Simulation summary

Compound, Symmetry, Case, Method, Remark, Result
CrNbRuSe6, C2/m, -, r2SCAN+rVV10, -, crystal density 6.33 g/cm³; E_compound − E_competing phases 73 meV atom⁻¹; cohesive energy (E_coh) 4.40 eV atom⁻¹; total DOS at the Fermi energy 0.12 per eV per atom
cubic BAs, F-43m, -, r2SCAN+rVV10, -, net magnetic moment μ 0.00 μB/atom
TiVSi4, Amm2, -, r2SCAN meta-GGA, -, net magnetic moment μ 0.00 μB/atom
Ni11Sb, P4/nmm, -, r2SCAN meta-GGA, the magnetic order is undecided, net magnetic moment μ 0.61 μB/atom
TiMoN2, P6_3/mmc, -, r2SCAN meta-GGA, -, enthalpy of formation -1.04 eV atom⁻¹
Ca4SnBi4, R3m, -, r2SCAN meta-GGA, -, mean atomic volume 33.6 Å3/atom
TmB12C2, Imma, -, r2SCAN meta-GGA, -, mean atomic volume 7.5 Å3/atom
ZrSnGe, Cmcm, -, DFT (PBEsol), -, crystal density 7.12 g/cm³; total DOS at the Fermi energy 0.41 per eV per atom
Re2TcO6, P-31m, -, r2SCAN+U, -, crystal density 9.88 g/cm³; E_compound − E_competing phases 32 meV atom⁻¹
YTiN, Pmmn, -, r2SCAN meta-GGA, -, mean atomic volume 17.1 Å3/atom
BaHgGe2O6, C2/c, -, r2SCAN meta-GGA, -, enthalpy of formation -1.84 eV atom⁻¹
Sc2SeS2, C2/c, -, r2SCAN+rVV10, -, enthalpy of formation -2.09 eV atom⁻¹
Mn3Ag, Cmcm, -, r2SCAN meta-GGA, -, G-modulus 42 GPa; Young modulus 109 GPa
Zr3NbC4, R-3m, -, r2SCAN meta-GGA, -, G-modulus 187 GPa; Young modulus 449 GPa
CrMoO3, R-3, -, r2SCAN+U, -, crystal density 6.02 g/cm³; E_compound − E_competing phases 2 meV atom⁻¹
VO(AsO4), Pnma, -, DD-r2SCANH with spin-orbit coupling, -, "DD-r²SCANH direct–fundamental gap difference Eg,dir − Eg 0.00 eV"
Hf25Te52, R-3, -, rev-vdW-DF2, -, enthalpy of formation -0.76 eV atom⁻¹
Cu2HgRuSe4, P21/c, -, r2SCAN+rVV10, -, enthalpy of formation -0.15 eV atom⁻¹
Zn3NiTe5, P3, -, r2SCAN+rVV10, -, crystal density 6.09 g/cm³; E_compound − E_competing phases 49 meV atom⁻¹; cohesive energy (E_coh) 2.89 eV atom⁻¹; total DOS at the Fermi energy 0.23 per eV per atom
MgB4O7, Cmcm, -, "G0W0 from r2SCAN, before the exciton", -, calculated G0W0 band gap without excitonic effects 10.40 eV
Mn5CrO6, P42/mmc, -, r2SCAN+U, -, mean atomic volume 12.9 Å3/atom
CaBi2O6, P-31m, -, G0W0 from r2SCAN (with r2SCAN's spin-orbit coupling added), -, "smallest direct bandgap in single-shot GW (G₀W₀) with spin–orbit effects 3.12 eV; calculated Eg,dir − Eg (G0W0+SOC) 0.21 eV"
Mn2GeWO6, R3, -, r2SCAN+U, -, bulk modulus B0 210 GPa
Ba2Ag4O3, Immm, -, r2SCAN meta-GGA, -, net magnetic moment μ 0.00 μB/atom
InCr2W2O3F9, R32, (01-18) surface, r2SCAN meta-GGA, -, ionization potential (IP) 5.42 eV
Ti2BC, C2/m, (113) slab, r2SCAN meta-GGA, -, γ_surf 2.42 J m⁻²
Li2PdS2, Immm, -, r2SCAN meta-GGA, -, calculated Eg^dir 1.52 eV
NaSrCd2GeBi, P2_1/m, -, r2SCAN meta-GGA, -, mean atomic volume 26.9 Å3/atom
Li2Be4SiP2, I4/mmm, -, AFQMC on cohesion (against r2SCAN), -, AFQMC correction to the cohesive energy -0.06 eV atom⁻¹
CaC2As2, Pm, -, r2SCAN meta-GGA, -, enthalpy of formation -0.46 eV atom⁻¹
CuVMoI6, Fdd2, -, r2SCAN+U+rVV10, -, enthalpy of formation -0.45 eV atom⁻¹
CoGaTaS5, Pnma, -, r2SCAN+rVV10, -, mean atomic volume 20.6 Å3/atom